DFT results

Formula, Symmetry, Theory, Result
rhombohedral germanium selenide, R3m, r2SCAN+rVV10, "proportion of the positive part of the thermal expansion coefficient α at 300 K cancelled by phonons with Grüneisen parameter γ < 0, from the r2SCAN functional 18 %"
HfGeH, C2/m, r2SCAN, "proportion of the positive part of the thermal expansion coefficient α at 300 K cancelled by phonons with Grüneisen parameter γ < 0, from the r2SCAN functional 0.00 %; mean linear thermal expansion coefficient at 300 K within the full quasi-harmonic approximation (r2SCAN) 8.8 10⁻⁶/K; adiabatic-to-isothermal elastic relaxation strength at 300 K with the r2SCAN meta-GGA 10.41 parts per thousand"
Zr6GaC4, Cmcm, r2SCAN, "proportion of the positive part of the thermal expansion coefficient α at 300 K cancelled by phonons with Grüneisen parameter γ < 0, from the r2SCAN functional 0.00 %; mean linear thermal expansion coefficient at 300 K within the full quasi-harmonic approximation (r2SCAN) 6.2 10⁻⁶/K"
tetragonal spinel Cu₂GeO₄, -, r2SCAN, "proportion of the positive part of the thermal expansion coefficient α at 300 K cancelled by phonons with Grüneisen parameter γ < 0, from the r2SCAN functional 1 %; mean linear thermal expansion coefficient at 300 K within the full quasi-harmonic approximation (r2SCAN) 9.8 10⁻⁶/K; mismatch between the r2SCAN average linear thermal expansion coefficient over 300–1000 K and 11 × 10⁻⁶/K 1.59 10⁻⁶/K"